{"compound": "monoclinic HfO2", "space_group": "#14", "system": "Ag at an interstitial site, charge 0, spin 1/2, about C1 symmetry, nucleus: O with 4 Hf at 2.06 to 2.38 Å and 1 Ag at 2.32 Å, 2.32 Å from the atom with the most spin", "method": "HSE06", "remark": "this charge is never the stable one", "isotropic ¹⁷O hyperfine coupling a [MHz]": -47.4, "axial ¹⁷O hyperfine coupling b (A∥ = a + 2b) [MHz]": -9.32, "quadrupole coupling eQVzz/h of ¹⁷O [MHz]": 1.04, "field-gradient asymmetry η": 0.53, "net spin on the atom (in its Voronoi cell) [electrons]": 0.068, "net s spin on the atom (in its PAW sphere) [electrons]": 0.005}
{"compound": "corundum (Al2O3)", "system": "Ag at an interstitial site, charge +2, spin 1/2, about Ci symmetry, nucleus: O with 4 Al at 1.89 to 2.13 Å and 1 Ag at 2.18 Å, 2.18 Å from the atom with the most spin, mean of 2 alike", "method": "HSE06", "isotropic ¹⁷O hyperfine coupling a [MHz]": 6.80, "axial ¹⁷O hyperfine coupling b (A∥ = a + 2b) [MHz]": 0.38, "quadrupole coupling eQVzz/h of ¹⁷O [MHz]": 2.04, "field-gradient asymmetry η": 0.76, "net spin on the atom (in its Voronoi cell) [electrons]": -0.009, "net s spin on the atom (in its PAW sphere) [electrons]": -0.001}
{"compound": "HfZrO4", "space_group": "Pc", "system": "Al on Zr's site next to N on O's site, polar orthorhombic phase, Hf and Zr in alternate (001) planes, charge -1, spin 1/2, on the O site with 1 Hf and 2 Zr at a mean 2.11 Å, about C1 symmetry, nucleus: O with 1 Al at 2.01 Å, 1 Zr at 2.01 Å and 1 Hf at 2.12 Å, 2.64 Å from the atom with the most spin", "method": "HSE06", "isotropic ¹⁷O hyperfine coupling a [MHz]": -7.44, "axial ¹⁷O hyperfine coupling b (A∥ = a + 2b) [MHz]": -3.95, "quadrupole coupling eQVzz/h of ¹⁷O [MHz]": -1.61, "field-gradient asymmetry η": 0.88, "net spin on the atom (in its Voronoi cell) [electrons]": 0.021, "net s spin on the atom (in its PAW sphere) [electrons]": 0.001}
{"compound": "HfSiO4", "space_group": "#141", "system": "Bi on the Hf site, charge 0, spin 1/2, about D2d symmetry, nucleus: O with 1 Si at 1.63 Å, 1 Hf at 2.20 Å and 1 Bi at 2.21 Å, 2.21 Å from the atom with the most spin, mean of 4 alike", "method": "HSE06", "isotropic ¹⁷O hyperfine coupling a [MHz]": -64.3, "axial ¹⁷O hyperfine coupling b (A∥ = a + 2b) [MHz]": -16.7, "quadrupole coupling eQVzz/h of ¹⁷O [MHz]": 4.05, "field-gradient asymmetry η": 0.80, "net spin on the atom (in its Voronoi cell) [electrons]": 0.098, "net s spin on the atom (in its PAW sphere) [electrons]": 0.008}
{"compound": "monoclinic ZrO2", "space_group": "P21/c", "system": "Ir on Zr's site, charge +3, spin 2, about C1 symmetry, nucleus: O with 3 Zr at 2.17 to 2.24 Å, 2.92 Å from the atom with the most spin", "method": "HSE06", "isotropic ¹⁷O hyperfine coupling a [MHz]": -11.7, "axial ¹⁷O hyperfine coupling b (A∥ = a + 2b) [MHz]": -30.7, "quadrupole coupling eQVzz/h of ¹⁷O [MHz]": -13.3, "field-gradient asymmetry η": 0.04, "net spin on the atom (in its Voronoi cell) [electrons]": 0.803, "net s spin on the atom (in its PAW sphere) [electrons]": 0.012}
{"compound": "wurtzite ZnO", "space_group": "#186", "system": "Cu on the Zn site paired with Li at an interstitial site, charge +1, spin 1/2, about C1 symmetry, nucleus: O with 1 Cu at 1.96 Å and 3 Zn at 2.00 to 2.02 Å, 1.96 Å from the atom with the most spin", "method": "DD-PBE0 on HSE06 geometries", "isotropic ¹⁷O hyperfine coupling a [MHz]": -34.4, "axial ¹⁷O hyperfine coupling b (A∥ = a + 2b) [MHz]": -14.4, "quadrupole coupling eQVzz/h of ¹⁷O [MHz]": -2.04, "net spin on the atom (in its Voronoi cell) [electrons]": 0.080}
{"compound": "monoclinic Ga2O3", "system": "Hg on the Ga site, charge 0, spin 1/2, on the Ga site with 6 O at a mean 2.00 Å, about C1 symmetry, nucleus: O with 2 Ga at 1.82 Å and 1 Hg at 2.10 Å, 2.1 Å from the atom with the most spin", "method": "DD-PBE0 on HSE06 geometries", "isotropic ¹⁷O hyperfine coupling a [MHz]": -65.1, "axial ¹⁷O hyperfine coupling b (A∥ = a + 2b) [MHz]": -22.4, "quadrupole coupling eQVzz/h of ¹⁷O [MHz]": 8.13, "net spin on the atom (in its Voronoi cell) [electrons]": 0.132}
{"compound": "bixbyite Y2O3", "system": "N on the O site paired with a vacancy on the Y sublattice, charge 0, spin 1, on the Y site with 6 O at a mean 2.28 Å, about C1 symmetry, nucleus: O with 1 N at 1.26 Å and 2 Y at 2.61 to 2.63 Å, 1.26 Å from the atom with the most spin", "method": "PBEsol on HSE06 geometries", "isotropic ¹⁷O hyperfine coupling a [MHz]": -9.93, "axial ¹⁷O hyperfine coupling b (A∥ = a + 2b) [MHz]": 24.1, "quadrupole coupling eQVzz/h of ¹⁷O [MHz]": -7.47, "net spin on the atom (in its Voronoi cell) [electrons]": 0.564}
{"compound": "rock-salt MgO", "system": "B on the Mg site paired with Na on the Mg site, charge -1, spin 1/2, about Cs symmetry, nucleus: O with 6 Mg at 2.05 to 2.12 Å, 4.2 Å from the atom with the most spin, mean of 2 alike", "method": "HSE06", "isotropic ¹⁷O hyperfine coupling a [MHz]": -6.95, "axial ¹⁷O hyperfine coupling b (A∥ = a + 2b) [MHz]": -0.34, "quadrupole coupling eQVzz/h of ¹⁷O [MHz]": -0.26, "field-gradient asymmetry η": 0.42, "net spin on the atom (in its Voronoi cell) [electrons]": 0.003, "net s spin on the atom (in its PAW sphere) [electrons]": 0.001}
{"compound": "hexagonal La2O3", "space_group": "P-3m1", "system": "N on O's site next to Si on La's site, charge +3, spin 1/2, on the O site with 4 La at a mean 2.39 Å, about C1 symmetry, nucleus: O with 5 La at 2.41 to 2.99 Å, 3.13 Å from the atom with the most spin", "method": "HSE06", "isotropic ¹⁷O hyperfine coupling a [MHz]": -6.05, "axial ¹⁷O hyperfine coupling b (A∥ = a + 2b) [MHz]": -4.00, "quadrupole coupling eQVzz/h of ¹⁷O [MHz]": 1.15, "field-gradient asymmetry η": 0.21, "net spin on the atom (in its Voronoi cell) [electrons]": 0.023, "net s spin on the atom (in its PAW sphere) [electrons]": 0.001}
{"compound": "quartz (SiO2)", "space_group": "#154", "system": "S on the O site paired with Sn on the Si site, charge +1, spin 1/2, about C1 symmetry, nucleus: O with 2 Si at 1.61 to 1.62 Å, 2.99 Å from the atom with the most spin", "method": "r2SCAN on HSE06 geometries", "remark": "in a test radical the isotropic part was over 25% off the all-electron value", "isotropic ¹⁷O hyperfine coupling a [MHz]": -6.76, "axial ¹⁷O hyperfine coupling b (A∥ = a + 2b) [MHz]": -3.44}
{"compound": "bixbyite In2O3", "system": "Al on the In site paired with Mg on the In site, charge 0, spin 1/2, on the In site with 6 O at a mean 2.18 Å and the In site with 6 O at a mean 2.19 Å, about C1 symmetry, nucleus: O with 1 Al at 1.97 Å and 2 In at 2.26 to 2.35 Å, with the most spin", "method": "r2SCAN on HSE06 geometries", "remark": "a lower, rearranged state exists; in a test radical the isotropic part was over 25% off the all-electron value", "isotropic ¹⁷O hyperfine coupling a [MHz]": -83.1, "axial ¹⁷O hyperfine coupling b (A∥ = a + 2b) [MHz]": -102}
{"compound": "rutile GeO2", "space_group": "P42/mnm", "system": "Al on Ge's site next to N on O's site, charge +1, spin 1/2, about C1 symmetry, nucleus: O with 2 Ge at 1.85 to 1.87 Å and 1 Al at 1.92 Å, 2.39 Å from the atom with the most spin", "method": "DD-PBE0 on HSE06 geometries", "remark": "this charge is never the stable one", "isotropic ¹⁷O hyperfine coupling a [MHz]": -9.50, "axial ¹⁷O hyperfine coupling b (A∥ = a + 2b) [MHz]": -12.3, "quadrupole coupling eQVzz/h of ¹⁷O [MHz]": 6.32, "net spin on the atom (in its Voronoi cell) [electrons]": 0.068}
{"compound": "anatase TiO2", "space_group": "I41/amd", "system": "Cr on Ti's site, charge +1, spin 1/2, about Cs symmetry, nucleus: O with 2 Ti at 1.88 to 1.92 Å and 1 Cr at 2.07 Å, 2.07 Å from the atom with the most spin", "method": "HSE06", "isotropic ¹⁷O hyperfine coupling a [MHz]": -0.99, "axial ¹⁷O hyperfine coupling b (A∥ = a + 2b) [MHz]": -4.69, "quadrupole coupling eQVzz/h of ¹⁷O [MHz]": 2.30, "field-gradient asymmetry η": 0.29, "net spin on the atom (in its Voronoi cell) [electrons]": 0.014, "net p spin on the atom (in its PAW sphere) [electrons]": 0.007}
{"compound": "antiferrodistortive SrTiO3", "system": "Tc on the Ti site, charge +1, spin 1, about C1 symmetry, nucleus: O with 1 Tc at 1.97 Å, 1 Ti at 1.99 Å and 2 Sr at 2.69 to 2.70 Å, 1.97 Å from the atom with the most spin", "method": "r2SCAN on HSE06 geometries", "remark": "some of the distortion may be the host's own; in a test radical the isotropic part was over 25% off the all-electron value", "isotropic ¹⁷O hyperfine coupling a [MHz]": -5.46, "axial ¹⁷O hyperfine coupling b (A∥ = a + 2b) [MHz]": 3.93}
{"compound": "ZrSiO4", "space_group": "#141", "system": "La on the Zr site paired with H at an interstitial site, charge +1, spin 1/2, about C1 symmetry, nucleus: O with 1 Si at 1.67 Å and 2 Zr at 2.24 to 2.29 Å, 2.4 Å from the atom with the most spin", "method": "PBEsol on HSE06 geometries", "remark": "this charge is never the stable one", "isotropic ¹⁷O hyperfine coupling a [MHz]": -22.7, "axial ¹⁷O hyperfine coupling b (A∥ = a + 2b) [MHz]": -40.0, "quadrupole coupling eQVzz/h of ¹⁷O [MHz]": -2.20, "net spin on the atom (in its Voronoi cell) [electrons]": 0.258}